formula & space group & system & method & remark & largest atomic spin magnetic moment [Bohr magnetons] \\
\hline
Na5NpO6 & C2/m, no. 12 & neutral oxygen vacancy (V(O)) (site 2 of 2), 36-atom cell & DFT (PBEsol) & doubtful & 0.941 \\
SrVO3 & P2_1/m, no. 11 & (010) face, 7.9 Å film & r2SCAN meta-GGA & - & 0.810 \\
Ba3Rh2BiO9 & P-3m1, no. 164 & - & DFT (PBEsol) & - & 0.775 \\
Ba3IrO6 & C2/m, no. 12 & (010) face, 9.0 Å film & HISS & not the ground state & 1.589 \\
UPd2S4 & C2/c & - & TPSSh & - & 2.009 \\
rutile VO2 & P4_2/mnm, no. 136 & (101) face, 7.2 Å film & HSE06 hybrid DFT & doubtful: the cells may be in different spin or electronic states, so their differences needn't come from the stated change & 1.247 \\
FeCr2S4 & C2/m, no. 12 & (001) face, 10.2 Å film & r2SCAN meta-GGA & - & 3.249 \\
Rb2CrCl4 & I4/mmm, no. 139 & (100) face, 12.4 Å film & HSE12s & - & 3.671 \\
NaAl23N24 & R3 & - & r2SCAN meta-GGA & - & 0.469 \\
monoclinic DyNbO4 & - & (010) face, 10.9 Å film & HSE06 hybrid DFT & - & 4.912 \\
Sr2PtH4 & I4/mmm & Rh substituting for Pt, 1 in 5 & r²SCAN+rVV10 & doubtful: differences from other cells or methods may come from unequal k-meshes, smearings or other settings & 0.602 \\
NbCoNiAl & F-43m, no. 216 & (110) face, 4.2 Å film & HSE06 hybrid DFT & - & 1.731 \\